adsorbed CH₂CH on Si–Ti-terminated C54-TiSi₂(131) (lattice constants ordered a < b < c) by r2SCAN+rVV10//rev-vdW-DF2 (remark: the same calculation in rev-vdW-DF2 missed its lab check) -> E_form using CH₄ gas and H₂ gas as references 1.40 eV
clean TiN(100) surface, MoO2Cl2 adsorbed on a full inhibitor layer of bis(dimethylamino)dimethylsilane (bound by SiMe2(NMe2)2 → SiC4H12N* + C2H6N*; 1.1 per nm²), less one molecule per cell,, 1.78 nm² surface unit cell, gas-phase pressure of 10 Pa by transition-state theory on r2SCAN+rVV10 (remark: not checked against measurements; its electronic state is in doubt; with estimated vibrations) -> log10 of the equilibrium fractional coverage by the intact molecule at 400 °C, ignoring reactions 0.0
one extra H2O molecule (intact or dissociated into two OH groups) in amorphous In-Ga-Zn-O (In:Ga:Zn = 1:3:6), Fermi level at the conduction band minimum, against water vapour by HSE06 (relaxed in HSE06) (remark: a learned potential made the glass; not checked against measurements, and a related check on crystals missed; without dispersion) -> standard deviation over sites beside voids of the formation energy (charge 0, as two hydroxyls) 0.42 eV, standard deviation over sites beside voids of the formation energy (charge 0, as a whole molecule) 0.24 eV
gas-phase dissociative electron attachment e⁻ + TiCp → Ti⁻ + Cp by B2GP-PLYP-D3(BJ)//ωB97X-D3(BJ) (remark: not checked against measurements; a ground state's spin is unsure) -> thermochemical threshold at 0 K 3.61 eV